Computed values

We ran MACE-MPA-0 (machine-learned potential) on Ga1 O3 Sc1 [#148] (R3̄ ordered phase, 38% dissimilar pairs) and found that its energy relative to the ordered R3c structure is -1.167 meV per atom.